DFT results

compound  space group  case  theory  remark  result
Pb2CdS3  Immm  (001) facet, thickness t = 6.1 Å  LAK  doubtful: the gap is so narrow that the bands may be crossed or inverted  computed energy band gap 0.09 eV
ZrFeSb  P6_3mc  (11-20) facet, thickness t = 10.8 Å  GAM  -  density of states within about 0.2 eV of the Fermi energy 1.012 states/eV per atom; degree of spin polarisation around E_F -44.62 %; maximum local spin moment 2.797 μB